## InGaAlSb3 (Imm2), interstitial H
HSE06 results
transition level (-/+) above Ev: 0.56 eV
transition level (-/+) below Ec: 0.39 eV

## Cu2La2O2TeS (P4mm), point defect Mn_Cu, growth conditions giving the lowest defect formation energy
r2SCAN with HSE06 band edges results
formation energy at the VBM for charge state +1: 0.00 eV